Simulation summary

At the r²SCAN+U level, Li2FeF4 (P21/c) shows an energy of formation of -2.87 eV per atom.
According to r²SCAN+rVV10, K$_2$Y$_2$HfTe$_6$ (C2/m) has an energy of formation of -1.45 eV per atom.
According to DFT-r2SCAN, Y$_2$Cu$_4$Ga$_3$Si (P$\bar{4}$m2) has an energy of formation of -0.48 eV per atom.
According to DFT-r2SCAN, V$_4$Rh$_4$Pd$_5$ (I4/m) has an energy of formation of -0.27 eV per atom.
At the DFT-r2SCAN level, Fe2CoRh (P4/mmm) shows an energy of formation of -0.19 eV per atom.
At the DFT-r2SCAN level, Co$_3$GaSn$_5$ (C2/m) shows an energy of formation of 0.08 eV per atom.
At the DFT-r2SCAN level, Gd$_6$PuO$_{12}$ (R$\bar{3}$) shows an energy of formation of -3.58 eV per atom.
At the DFT-r2SCAN level, Sc$_2$Ni$_3$Al$_5$ (Cmc2$_1$) shows an energy of formation of -0.61 eV per atom.
At the DFT-r2SCAN level, KCoZrS$_3$ (P2$_1$/m) shows an energy of formation of -1.45 eV per atom.
According to r²SCAN+rVV10, K$_2$PaTiTe$_4$ (P2/m) has an energy of formation of -1.13 eV per atom.
At the DFT-r2SCAN level, LaCuMgS$_3$ (P2$_1$/m) shows an energy of formation of -1.66 eV per atom.
At the DFT-r2SCAN level, Ti$_2$Ni$_2$Sn (P4$_2$/mnm) shows an energy of formation of -0.50 eV per atom.
According to DFT-r2SCAN, Heusler Ru2HfSn (Fm-3m) has an energy of formation of -0.68 eV per atom.
At the r²SCAN+U+rVV10 level, SrPb$_2$CrCl$_8$ (P2/m) shows an energy of formation of -1.66 eV per atom.
According to DFT-r2SCAN, La$_3$AlSn$_3$ (C2/m) has an energy of formation of -0.79 eV per atom.
At the DFT-r2SCAN level, Ba$_2$Ni$_5$Ga$_4$ (Fmmm) shows an energy of formation of -0.31 eV per atom.
According to DFT-r2SCAN, VCr6Mn2 (C2/m) has an energy of formation of 0.22 eV per atom.
According to DFT-r2SCAN, Mn$_2$Ga$_5$ (P4/mbm) has an energy of formation of -0.15 eV per atom.
According to DFT-r2SCAN, C15 Laves phase CeMg$_2$ has an energy of formation of -0.07 eV per atom.
According to DFT-r2SCAN, Ti6GaAl5 (P2/m) has an energy of formation of -0.46 eV per atom.
According to r²SCAN+rVV10, Ca2MgCl6 (C2/m) has an energy of formation of -2.57 eV per atom.
At the DFT-r2SCAN level, SmV$_2$O$_6$(IO$_3$) (Pbcm) shows an energy of formation of -2.25 eV per atom.
At the DFT-r2SCAN level, LiPdPtGa (I$\bar{4}$m2) shows an energy of formation of -0.76 eV per atom.
According to r²SCAN+rVV10, CsLiCd$_2$Br$_6$ (C2/c) has an energy of formation of -1.35 eV per atom.